Compound  Space group  System  Method  Result
Ti3SiC  Pnma  (001) surface plane, 11.8 Å film  r2SCAN  vacuum work function 4.03 eV
Ba5Ag  P4/mmm  Ag-site Pt (Pt_Ag), 1 in 4  MS-PBEl  electronic density of states near the Fermi level (within about 0.4 eV) 1.370 states/eV per atom